MoSi2-type AlCr2 by HSE06 hybrid DFT => electronic density of states near the Fermi level (within about 0.4 eV) 0.487 states/eV per atom
Ni3La2P4 [P-4m2, No. 115], Mn_{Ni} (site 3 of 3), 1 in 12 by r2SCAN meta-GGA => electronic density of states near the Fermi level (within about 0.4 eV) 0.386 states/eV per atom, spin polarization near the Fermi level -5.59 %, total spin magnetic moment of the cell 4.081 μ_B, largest single-site spin moment (m_max) 3.503 μ_B
Y8Ge3TeSe4 [R-3m, No. 166], Br_{Se} (site 1 of 2), 1 in 8 by r2SCAN+SOC => electronic density of states near the Fermi level (within about 0.4 eV) 0.280 states/eV per atom
SnW2NbS8 [P3m1, No. 156], neutral V_{W} (site 2 of 2), 36-atom cell by optB88-vdW => electronic density of states near the Fermi level (within about 0.4 eV) 0.272 states/eV per atom